{"compound": "tetragonal Ti4BiSb", "space_group": "I4mm, No. 107", "method": "r2SCAN meta-GGA", "interband ε2 (3 eV)": 13, "interband ε2 (5 eV)": 11}
{"compound": "orthorhombic LiRuO4", "space_group": "Cmcm, No. 63", "method": "r2SCAN meta-GGA", "interband ε2 (0.5 eV)": 0.91, "interband ε2 (0.75 eV)": 0.03, "interband ε2 (1 eV)": 0.00, "interband ε2 (1.25 eV)": 0.00, "interband ε2 (1.5 eV)": 0.00, "interband ε2 (2 eV)": 0.24}
{"compound": "tetragonal YMg4Au2", "space_group": "P42/mnm, No. 136", "method": "r2SCAN meta-GGA", "interband ε2 (3 eV)": 8.2, "interband ε2 (5 eV)": 4.2}
{"compound": "cubic MgAl7", "space_group": "Fm-3m, No. 225", "method": "r2SCAN meta-GGA", "interband ε2 (0.5 eV)": 110, "interband ε2 (0.75 eV)": 88, "interband ε2 (1 eV)": 82, "interband ε2 (1.25 eV)": 37, "interband ε2 (1.5 eV)": 29, "interband ε2 (2 eV)": 37}
{"compound": "rhombohedral YIrAl4Ge2", "space_group": "R-3m, No. 166", "method": "r2SCAN meta-GGA", "interband ε2 (0.5 eV)": 12, "interband ε2 (0.75 eV)": 16, "interband ε2 (1 eV)": 15, "interband ε2 (1.25 eV)": 12, "interband ε2 (1.5 eV)": 14, "interband ε2 (2 eV)": 30}
{"compound": "tetragonal LaCu2GeP", "space_group": "P4/nmm, No. 129", "method": "r2SCAN meta-GGA", "interband ε2 (0.5 eV)": 27, "interband ε2 (0.75 eV)": 20, "interband ε2 (1 eV)": 21, "interband ε2 (1.25 eV)": 18, "interband ε2 (1.5 eV)": 18, "interband ε2 (2 eV)": 17}
{"compound": "Nd2Fe12P7", "space_group": "P-6", "method": "r2SCAN meta-GGA", "interband ε2 (0.5 eV)": 62, "interband ε2 (0.75 eV)": 47, "interband ε2 (1 eV)": 37, "interband ε2 (1.25 eV)": 31, "interband ε2 (1.5 eV)": 25, "interband ε2 (2 eV)": 19}
{"compound": "orthorhombic ZrRhCu", "space_group": "Imm2, No. 44", "method": "r2SCAN meta-GGA", "interband ε2 (3 eV)": 20, "interband ε2 (5 eV)": 13}
{"compound": "Y5Zn4Ga", "space_group": "P4/mmm", "method": "r2SCAN meta-GGA", "interband ε2 (3 eV)": 14, "interband ε2 (5 eV)": 5.0}
{"compound": "Zr10Ga3Sb3", "space_group": "P-62m", "method": "r2SCAN meta-GGA", "interband ε2 (3 eV)": 10, "interband ε2 (5 eV)": 11}
{"compound": "tetragonal MnFe2Zn", "space_group": "P4/mmm, No. 123", "method": "r2SCAN meta-GGA", "interband ε2 (3 eV)": 11, "interband ε2 (5 eV)": 6.9}
{"compound": "orthorhombic TaWS4", "space_group": "Amm2, No. 38", "method": "r2SCAN+rVV10", "interband ε2 (3 eV)": 8.4, "interband ε2 (5 eV)": 9.3}
{"compound": "orthorhombic HfNbN2", "space_group": "Pbcm, No. 57", "method": "r2SCAN meta-GGA", "interband ε2 (3 eV)": 11, "interband ε2 (5 eV)": 8.5}
{"compound": "WPd4Ag", "space_group": "Pmmm", "method": "r2SCAN meta-GGA", "interband ε2 (0.5 eV)": 39, "interband ε2 (0.75 eV)": 33, "interband ε2 (1 eV)": 40, "interband ε2 (1.25 eV)": 51, "interband ε2 (1.5 eV)": 39, "interband ε2 (2 eV)": 28}
{"compound": "tetragonal Mn2Fe4Ga2C", "space_group": "P4/mmm, No. 123", "method": "r2SCAN meta-GGA", "interband ε2 (3 eV)": 12, "interband ε2 (5 eV)": 9.4}
{"compound": "trigonal SrAgAu2Ga2", "space_group": "P-3m1, No. 164", "method": "r2SCAN meta-GGA", "interband ε2 (0.5 eV)": 18, "interband ε2 (0.75 eV)": 15, "interband ε2 (1 eV)": 17, "interband ε2 (1.25 eV)": 22, "interband ε2 (1.5 eV)": 16, "interband ε2 (2 eV)": 14}
{"compound": "tetragonal Ca4Pd3Bi8", "space_group": "P-4m2, No. 115", "method": "r2SCAN+rVV10", "interband ε2 (0.5 eV)": 126, "interband ε2 (0.75 eV)": 70, "interband ε2 (1 eV)": 38, "interband ε2 (1.25 eV)": 25, "interband ε2 (1.5 eV)": 16, "interband ε2 (2 eV)": 7.7}
{"compound": "monoclinic AgCuSe2", "space_group": "C2/m, No. 12", "method": "r2SCAN meta-GGA", "interband ε2 (0.5 eV)": 0.77, "interband ε2 (0.75 eV)": 14, "interband ε2 (1 eV)": 45, "interband ε2 (1.25 eV)": 29, "interband ε2 (1.5 eV)": 18, "interband ε2 (2 eV)": 10}
{"compound": "Sc2Au2Zn", "space_group": "P4/mbm", "method": "r2SCAN meta-GGA", "interband ε2 (0.5 eV)": 64, "interband ε2 (0.75 eV)": 35, "interband ε2 (1 eV)": 32, "interband ε2 (1.25 eV)": 29, "interband ε2 (1.5 eV)": 19, "interband ε2 (2 eV)": 15}
{"compound": "Hf2Pd3Zn", "space_group": "P4mm", "method": "r2SCAN meta-GGA", "interband ε2 (3 eV)": 13, "interband ε2 (5 eV)": 15}
{"compound": "cubic Na2CdPb", "space_group": "F-43m, No. 216", "method": "r2SCAN meta-GGA", "interband ε2 (0.5 eV)": 28, "interband ε2 (0.75 eV)": 26, "interband ε2 (1 eV)": 22, "interband ε2 (1.25 eV)": 18, "interband ε2 (1.5 eV)": 16, "interband ε2 (2 eV)": 37}
{"compound": "orthorhombic Ca2Ru2Al", "space_group": "Immm, No. 71", "method": "r2SCAN meta-GGA", "interband ε2 (3 eV)": 12, "interband ε2 (5 eV)": 3.9}
{"compound": "La2Cu4InAl3", "space_group": "P-4m2", "method": "r2SCAN meta-GGA", "interband ε2 (0.5 eV)": 65, "interband ε2 (0.75 eV)": 36, "interband ε2 (1 eV)": 29, "interband ε2 (1.25 eV)": 21, "interband ε2 (1.5 eV)": 15, "interband ε2 (2 eV)": 14}
{"compound": "tetragonal Y2Pt3ZnGa4", "space_group": "P-4m2, No. 115", "method": "r2SCAN meta-GGA", "interband ε2 (3 eV)": 8.8, "interband ε2 (5 eV)": 7.8}
{"compound": "hexagonal Ca3AuIn3Sn2", "space_group": "P-62m, No. 189", "method": "r2SCAN meta-GGA", "interband ε2 (3 eV)": 14, "interband ε2 (5 eV)": 4.6}
{"compound": "ZnGaSn", "space_group": "F-43m", "method": "r2SCAN meta-GGA", "interband ε2 (3 eV)": 5.0, "interband ε2 (5 eV)": 3.1}
{"compound": "HfZrSi2", "space_group": "Pmn21", "method": "r2SCAN meta-GGA", "interband ε2 (3 eV)": 15, "interband ε2 (5 eV)": 12}
{"compound": "monoclinic Au5Sn2Sb2", "space_group": "C2/m, No. 12", "method": "r2SCAN+rVV10", "interband ε2 (0.5 eV)": 90, "interband ε2 (0.75 eV)": 55, "interband ε2 (1 eV)": 41, "interband ε2 (1.25 eV)": 36, "interband ε2 (1.5 eV)": 28, "interband ε2 (2 eV)": 25}
{"compound": "tetragonal ScZrPt6", "space_group": "P4/mmm, No. 123", "method": "r2SCAN meta-GGA", "interband ε2 (0.5 eV)": 12, "interband ε2 (0.75 eV)": 22, "interband ε2 (1 eV)": 16, "interband ε2 (1.25 eV)": 17, "interband ε2 (1.5 eV)": 21, "interband ε2 (2 eV)": 38}
{"compound": "orthorhombic Mg2GaSn2", "space_group": "Cmc21, No. 36", "method": "r2SCAN meta-GGA", "interband ε2 (3 eV)": 11, "interband ε2 (5 eV)": 2.3}
{"compound": "orthorhombic ZrNb2Ga", "space_group": "Cmcm, No. 63", "method": "r2SCAN meta-GGA", "interband ε2 (3 eV)": 15, "interband ε2 (5 eV)": 12}
{"compound": "Sc5TeSe4", "space_group": "Immm", "method": "r2SCAN meta-GGA", "interband ε2 (3 eV)": 2.2, "interband ε2 (5 eV)": 8.7}